Calculated properties

wurtzite aluminum nitride, Hf on the Al site complexed with H at an interstitial site, charge state 0 by r2SCAN meta-GGA → average Bader charge of 3 N atoms 2.0 Å from the defect center -2.19 e, average Bader charge of 2 Al atoms 2.3 Å from the defect center 2.41 e, average Bader charge of 2 Al atoms 2.8 Å from the defect center 2.40 e, average Bader charge of 3 N atoms 2.9 Å from the defect center -2.38 e, N Bader charge (one atom, 3.0 Å from the defect center) -2.25 e, Al Bader charge (one atom, 3.3 Å from the defect center) 2.40 e